Compound & Symmetry & System & Method & Remark & Highest zone-center phonon [cm⁻¹] \\
\hline
rhombohedral BiSbSTe2 & R3m, rhombohedral & - & r2SCAN+rVV10+SOC & without LO-TO splitting & 206 \\
trigonal ordered Mg0.5Zn0.5Se & P3m1, trigonal & +2.25% strain along the [0001] axis, no transverse cell relaxation & GGA-PBEsol & without LO-TO splitting & 281 \\
Ge2Si & Imm2 & at 2 GPa & DFT-LDA & without LO-TO splitting & 421 \\
SbAlNP & P3m1 & on the lattice of GaAlNP & GGA-PBEsol & without LO-TO splitting & 703 \\